Computed values

When the ligand transfer F* + HCl → Cl* + HF, which hands Cl to a top Al atom (originally bonded to 2 O and 2 F) on amorphous-phase Al2O3, θ(F) = 7.2 nm⁻² (1.11 nm^2 surface supercell) is calculated with r2SCAN+rVV10 (remark: one patch of a glass that a learned potential made; the surface is metastable, as it has a lower form), the length of the new Cl-Al bond in the product is 2.08 Å.